Simulation summary

cubic BaVO3 (space group Pm-3m) was studied in r2SCAN+U, where its d_NN(V–O) equals 1.97 Å and its d_NN(Ba–O) equals 2.79 Å.

Hole carriers in double perovskite strontium yttrium tantalate was studied in r2SCAN + spin-orbit coupling (remark: The holes are so heavy that they may hop rather than move in bands, which the calculation assumes), where its Seebeck coefficient (1e+18 cm⁻³ doping, 900 K) equals 910 uV/K, its Seebeck coefficient (1e+19 cm⁻³ doping, 900 K) equals 712 uV/K, its Seebeck coefficient (1e+20 cm⁻³ doping, 900 K) equals 514 uV/K and its Seebeck coefficient (1e+21 cm⁻³ doping, 900 K) equals 316 uV/K.